Simulation summary

formula  symmetry  method  remark  magnetic moment [μB/atom]
Rb2MnCrO4  Pc  DFT (r2SCAN)  -  0.38
AuCo<sub>5</sub>  P4/nmm  DFT (r2SCAN)  the magnetic order is undecided  1.61
PdCu<sub>2</sub>I<sub>4</sub>  I4/m  HSE06+D3  -  0.00
GeO<sub>2</sub>  Pnma  hybrid DFT (HSE06)  -  0.00
Cr<sub>2</sub>S<sub>15</sub>  R3  DFT (PBE)  -  0.00
CsFeI3  P63/mmc  r²SCAN+rVV10  -  0.00
BiSrLi  Pnma  DFT (r2SCAN)  -  0.00
SrHg2F6  P-62m  r²SCAN+rVV10  -  0.00
Sb2C6AsF9  P1  r²SCAN+rVV10  -  0.00
HfFe<sub>2</sub>LuO<sub>6</sub>  P1  r²SCAN+U  -  0.00
Pt3Sb  I4/mmm  DFT (PBE)  -  0.00
Tl<sub>3</sub>Ho<sub>5</sub>  I4/mcm  DFT (r2SCAN)  4f moments left out  0.14
Ni4ZnP3  Pm  DFT (r2SCAN)  -  0.00
Ac<sub>2</sub>SeF<sub>4</sub>  R3m  r²SCANh  -  0.00
Mn<sub>3</sub>CaSi<sub>4</sub>O<sub>12</sub>  Im-3  r²SCAN+U  -  0.25
Sr<sub>3</sub>KSiCl<sub>3</sub>  Pm-3m  HSEsol  -  0.00